First-principles data

[r2SCAN] NiCu2(100) surface in Immm, 3.7 Å slab (remark: doubtful: it includes the strain energy of another functional's geometry): surface energy = 2.01 J/m²
[PBEsol] beta-LiPb(110) surface in Pm-3m, 9.9 Å slab: surface energy = 0.53 J/m²
[PET-OMAD-S (machine-learned potential)] Cu3Se2(100) surface in P-42_1m, 12.5 Å slab: surface energy = 1.15 J/m²
[LDA] RbGaF4(100) surface in I-4m2, 7.4 Å slab: surface energy = 0.06 J/m²
[PBE] WPtNi(010) surface in Imm2, 7.5 Å slab: surface energy = 3.02 J/m²
[PBE] ilmenite-type LiNbO3 in R-3, (0001) surface, 9.5 Å film (remark: doubtful: it includes the strain energy of another functional's geometry): surface energy = 0.32 J/m²
[vdW-DF-C09] Ga2AlAs2Sb in Pmn21, (100) surface, 6.2 Å film (remark: doubtful: it includes the strain energy of another functional's geometry): surface energy = 0.82 J/m²
[PBEsol] BaZnO2(10-10) surface in P3_121, 11.9 Å slab: surface energy = 0.91 J/m²